Calculated properties

NiMgKIO6 (space group P312)
functional: DFT (r2SCAN)
valence-band hole effective mass within the ab plane: 5.8 m_e